{"compound": "CeRh₂Sn₂", "space_group": "P4/nmm", "method": "mBEEF", "density of states within about 0.2 eV of the Fermi level [states/eV per atom]": 1.518, "spin polarisation near the Fermi level [%]": 60.03, "largest spin moment on one atom [μB]": 0.932}